First-principles data

## a-Si3N4 with 4.3 NH2/nm² and 4.3 NH/nm², reaction N-H* + MoCl5 → N-MoCl4* + HCl at a full inhibitor layer of pinacolborane (bound by HBpin + H* → BC6H12O2* + H2; 1.7 per nm²), 1.16 nm² cell
r2SCAN+rVV10 results
remark: one patch of a glass that a learned potential made; the slab has a lower form
Mo–N distance between the reacting atoms in the transition state: 2.10 Å
min of the two reacting N-H distances at the TS: 1.46 Å
max of the two reacting N-H distances at the TS: 3.14 Å
Mo–Cl distance between the reacting atoms in the transition state: 3.76 Å
H–Cl distance between the reacting atoms in the transition state: 1.45 Å

## bare Mo(110), reaction [C6H17N2Si]* + Mo(CO)6 → [C6H17N2Si]Mo(CO)5* + CO at a full inhibitor layer of bis(dimethylamino)dimethylsilane (bound by SiMe2(NMe2)2 → SiC6H17N2* + ½ H2; 2.0 per nm²), 1.54 nm² cell
r2SCAN+rVV10 results
remark: an unconfirmed saddle; other bonds change too
Mo–N distance between the reacting atoms in the transition state: 2.47 Å
Mo–C distance between the reacting atoms in the transition state: 2.58 Å